* vacuum-separated HfO2 (-111) slab containing 6 cation layers and constructed from the monoclinic structure (space group P21/c), bare, doped with 1 Y for Hf and 1 interstitial H per 44 Å² cell, dopants in the second cation layer: r2SCAN on r2SCAN+rVV10 geometries (remark: the same calculation in r2SCAN+rVV10 missed its lab check) segregation energy ΔE_seg (zero for Y at the film centre, negative = more stable) 0.030 eV per Y
* Pca2_1 Hf0.5Zr0.5O2 (100) slab in vacuum (6 cation layers), polar axis c, Hf and Zr in alternate planes, 1×2 cell, bare, doped with 2 Y for Hf and 1 O vacancy per 51 Å² cell, dopants in the second cation layer at the face with the lower vacuum level before doping: one-shot HSE06 on r2SCAN+rVV10 orbitals and geometries (remark: the same calculation in r2SCAN+rVV10 missed its lab check; the doped film is only metastable; the doped film is only metastable with the dopants in the middle) segregation energy ΔE_seg (zero for Y at the film centre, negative = more stable) -0.042 eV per Y